Calculated properties

[PBEsol] polar orthorhombic (Pca21) Hf0.5Zr0.5O2 with Ti on 12.5% of the cation sites, (001) film at -2% biaxial strain, one quasi-random Hf14Zr14Ti4O64 cell, single domain, axis 1 the long one and 3 along the polarization as counted from fluorite (remark: not checked against measurements): stiffness tensor element c44 = 85 GPa, stiffness tensor element c55 = 94 GPa, stiffness tensor element c66 = 141 GPa